compound & symmetry & method & density [g/cm³] & energy above competing phases [meV/atom] \\
\hline
trigonal Ni₂Fe₁₀O₂₁Se₂ & P321 & r2SCAN+U+rVV10 & 5.10 & 18 \\